Within DFT (r2SCAN), a (101)-oriented surface of Rh₅Zr₄Mg (space group P4/mmm, tetragonal) (12.7 Å film) is found to have a density of states within about 0.2 eV of the Fermi energy of 0.721 states/eV per atom.
Within HSE12s, a (101̄0)-oriented surface of AlGa₂Rh₄Y (space group R3̄m, rhombohedral) (5.0 Å film) (remark: doubtful: it includes the strain energy of another functional's geometry) is found to have a surface energy σ of 1.8 J m⁻².
Pb5S3SeTe (space group Imm2) was studied in optB88-vdW, where its theoretical largest spacing between adjacent energy levels near the Fermi level equals 0.354 eV and its theoretical gap between the highest occupied and lowest unoccupied levels equals 0.354 eV.
A (110)-oriented surface of K₄CsH₅ (space group C2/m, monoclinic) (11.5 Å film) was studied in hybrid DFT (HSE06), where its theoretical lowest direct band-gap energy E_dir equals 3.050 eV.